Computed values

Ca2Pd5InGe2 in P4/mbm; r2SCAN; formation energy -0.68 eV per atom
CrTa2Se6 in C2/m; r2SCAN+rVV10; formation energy -0.87 eV per atom
CuLaS$_{2}$SrTe in Cmcm; r2SCAN+rVV10; formation energy -1.76 eV per atom
Fe$_{6}$GaMn in P$\bar{6}$m2; r2SCAN; formation energy 0.04 eV per atom
B$_{5}$O$_{12}$Yb$_{3}$ in Pmna; r2SCAN; formation energy -3.00 eV per atom
Ga$_{3}$Mg$_{2}$Ni$_{4}$ in Cmce; r2SCAN; formation energy -0.31 eV per atom
NiInPuO6 in P-31c; r2SCAN+U; formation energy -1.88 eV per atom
AuNb$_{2}$V in P4/mmm; r2SCAN; formation energy -0.05 eV per atom
CaMn$_{2}$O$_{4}$ in P2$_{1}$/m; r2SCAN+U; formation energy -2.43 eV per atom
HgPdSe$_{2}$ in C2/m; r2SCAN+rVV10; formation energy -0.31 eV per atom
VMn2Pd6 in Fmmm; r2SCAN; formation energy -0.38 eV per atom
Cu$_{3}$Te$_{4}$Ti in P$\bar{4}$3m; r2SCAN+rVV10; formation energy -0.37 eV per atom
IrZn$_{2}$Zr in Pmmn; r2SCAN; formation energy -0.57 eV per atom
InNi$_{8}$Sn$_{2}$ in Immm; r2SCAN; formation energy -0.05 eV per atom
K3TmBi2S6 in C2/m; r2SCAN+rVV10; formation energy -1.37 eV per atom
PbSe$_{2}$Ta in P$\bar{6}$m2; r2SCAN; formation energy -0.77 eV per atom
Cr$_{3}$Ni$_{7}$ in C2/m; r2SCAN; formation energy 0.03 eV per atom
LaMo$_{6}$Se$_{8}$ in R$\bar{3}$; r2SCAN; formation energy -0.89 eV per atom
C$_{5}$H$_{7}$Cl$_{4}$N$_{2}$Sb in P2$_{1}$/c; r2SCAN+rVV10; formation energy -0.43 eV per atom
InNi$_{2}$Sr in P6$_{3}$/mmc; r2SCAN; formation energy -0.20 eV per atom
RbB$_{3}$O$_{5}$ (rubidium triborate) in P2$_{1}$2$_{1}$2$_{1}$; r2SCAN; formation energy -2.58 eV per atom
CCrGeTi in P$\bar{3}$m1; r2SCAN; formation energy -0.47 eV per atom
Mn$_{3}$Nb$_{2}$Pt in R$\bar{3}$m; r2SCAN; formation energy -0.27 eV per atom
NaCa2Al2(PO4)2(OH)F4·2H2O in P21/m; r2SCAN; formation energy -2.67 eV per atom